Simulation summary

formula  symmetry  case  theory  result
Hf$_{2}$ZrNbN$_{4}$ (hafnium zirconium niobium nitride)  #47  -  TM  calculated band gap 0.00 eV
Zr-In-Sn compound Zr$_{2}$InSn  #123  -  BLYP  energy of formation -0.21 eV/atom
montroydite (HgO)  #62  +1% (001) biaxial strain  evGW0@r2SCAN  calculated smallest direct gap 3.242 eV
CsRbLi$_{2}$Se$_{2}$ (cesium rubidium lithium selenide)  #99  -  AM05  lowest optical phonon at the zone centre (negative if imaginary) 58.16 cm⁻¹; mean electronic relative permittivity 4.263; long-wavelength refractive index (mean over directions) 2.065; birefringence (extraordinary less ordinary index) -0.071
ReB$_{3}$ (rhenium boride)  #166  -  PBEsol  resistivity from phonons at 300 K (in the basal plane) 60.84 μΩ cm; resistivity from phonons at 300 K (along c) 33.61 μΩ cm; electron-phonon coupling constant λ 0.988; electrons' mean free path at 300 K 2.749 nm
Sc-Zr-Ru-Co compound ScZrRuCo  #99  -  r2SCAN  volume 16.2 Å³/atom
In$_{2}$Te$_{2}$BrI  #8  -  LDA  energy of formation -0.62 eV/atom
Ga2Al3As5  Cm  at 4 GPa  LDA  calculated smallest direct gap 1.722 eV
Ca-La-Cd compound CaLaCd$_{2}$  #225  -  mBEEF  volume 29.2 Å³/atom
Hf3SnO8  I-42m  +1.2% biaxial strain in the (001) plane  r2SCAN  energy relative to the unstrained cell 5.442 meV/atom; mean in-plane stress, positive in tension 6.370 GPa
Sr-Ca-Rh-Sn compound SrCa$_{3}$Rh$_{4}$Sn$_{4}$  #107  -  r2SCAN  energy of formation -0.72 eV/atom
GaAl$_{4}$N$_{5}$ (gallium aluminum nitride)  #82  -  optPBE-vdW  energy of formation -1.38 eV/atom
CaRu$_{2}$GeAs  #107  -  PBEsol  volume 17.6 Å³/atom
TiW3  P4/nmm  -  HSE06  energy of formation 0.02 eV/atom
RbMoTeO6  P312  -  OFR2  density of states within about 0.2 eV of the Fermi level 0.195 states/eV per atom
BeCdSi$_{2}$As$_{4}$  #82  uniaxially strained by -1.5% along [001]  TPSSh  calculated band gap 1.73 eV